missing oxygen atom near the interface of o-HfO₂(100) on a-SiO₂, 5.0 Å into the amorphous SiO2 from interface 1, total charge 0, reaction: Si-Si + a free H atom → Si• + H-Si, or a bridge of H by HISS (remark: one path at one site in one model; an end point may not be fully relaxed; may include a change elsewhere in the stack; more than one step, with one saddle converged; not checked against measurements) → energy of the transition state relative to the neutral site alone and a free H atom 0.09 eV